alpha-quartz SiO2, pair made of O-site F and Si-site As, charge +1, spin 1/2, about C1 symmetry, nucleus: O with 1 Si at 1.66 Å and 1 As at 1.69 Å, 1.69 Å from the atom with the most spin / HSE06 hybrid DFT (remark: this charge is never the stable one) / site-projected net spin of p character (PAW sphere) 0.121 electrons